Calculated properties

Q: What does r2SCAN meta-GGA give for Co2Pt [I4/mmm]?
A: The net magnetic moment μ is 1.4 μ_B/atom.

Task: estimate the r2SCANh result for SnZnCu2S4 [I-42m].
Answer: net magnetic moment μ 0.0 μ_B/atom

Q: What does r2SCAN+rVV10 give for Pd2Cs2Sb [R-3m] (remark: the magnetic order is undecided)?
A: The net magnetic moment μ is 0.1 μ_B/atom.

Task: estimate the r2SCAN meta-GGA result for Ru2TaGd [P4/mmm].
Answer: net magnetic moment μ 1.7 μ_B/atom

Q: What does r2SCAN meta-GGA give for Al5Rh3La2 [Ibam]?
A: The net magnetic moment μ is 0.0 μ_B/atom.

Q: What does r2SCAN+rVV10 give for vacancy-ordered double perovskite TiRb2Cl6 [Fm-3m]?
A: The net magnetic moment μ is 0.0 μ_B/atom.

Q: What does r2SCAN meta-GGA give for TaTi2Ge2 [P4/mbm]?
A: The net magnetic moment μ is 0.0 μ_B/atom.

Task: estimate the r2SCAN+U result for SrMn2F6 [Pnma].
Answer: net magnetic moment μ 0.0 μ_B/atom